First-principles data

| compound | symmetry | case | theory | remark | effective mass of electrons [m₀] |
|---|---|---|---|---|---|
| Sr₂Bi₂O₇ | C2/m, monoclinic | - | PBEsol | - | 0.44 |
| C7H3ClN2O2 | P-1 | +1.5% biaxial strain in the (001) plane | r2SCAN+rVV10 | - | 9.22 |
| chalcopyrite CuBSe₂ | - | at 12 gigapascals | AM05 | - | 0.40 |
| Ba₄CuAuSb₂ | P4/mmm, tetragonal | lattice parameters set to Ba₄CuAuAs₂ values | r2SCAN | - | 0.18 |
| delafossite ScCuO2 | R-3m | +1.5% biaxial strain in the (0001) plane | r2SCAN | - | 0.72 |
| MoWN₄ | P6̄m2, hexagonal | +1% biaxial strain parallel to (112̄0) | r2SCAN | doubtful | 0.55 |
| In₆Al₃GaP₁₀ | Pm, monoclinic | (100)-plane biaxial strain: -4.5%, cell clamped out of plane | r2SCAN | - | 0.37 |
| BAlN₂ | Pca2₁, orthorhombic | - | r2SCAN | - | 0.69 |
| CsHI₂ | I4/mcm, tetragonal | -1% uniaxial deformation along [100] | LDA | - | 0.70 |
| ScBr₂I | C2/m, monoclinic | -1.2% biaxial strain parallel to (001) | rev-vdW-DF2 | - | 1.11 |
| Sc₂BiSbS₆ | Cm, monoclinic | lattice parameters set to Sc₂BiSbSe₆ values | rVV10 | - | 0.52 |
| BaSrSn₂Se₄ | P2/m, monoclinic | - | GLLB-SC | - | 0.27 |